DFT results

Fe2O(PO4) in C2/c
functional: r2SCAN+U
Fe a-axis RMS displacement at 298 K: 0.072 Å
root-mean-square displacement of iron atoms along b at 298 K: 0.072 Å
r.m.s. amplitude of thermal vibration of Fe along the c-axis at T = 298 K: 0.074 Å
P a-axis RMS displacement at 298 K: 0.060 Å
root-mean-square displacement of phosphorus atoms along b at 298 K: 0.061 Å
r.m.s. amplitude of thermal vibration of P along the c-axis at T = 298 K: 0.065 Å

Cu4SnP10 in R3m
functional: r2SCAN meta-GGA
r.m.s. amplitude of thermal vibration of Cu along the c-axis at T = 298 K: 0.092 Å
298 K rms displacement ⟨u_⊥c²⟩^(1/2) of copper atoms: 0.122 Å
r.m.s. amplitude of thermal vibration of Sn along the c-axis at T = 298 K: 0.104 Å
298 K rms displacement ⟨u_⊥c²⟩^(1/2) of tin atoms: 0.099 Å
r.m.s. amplitude of thermal vibration of P along the c-axis at T = 298 K: 0.076 Å
298 K rms displacement ⟨u_⊥c²⟩^(1/2) of phosphorus atoms: 0.080 Å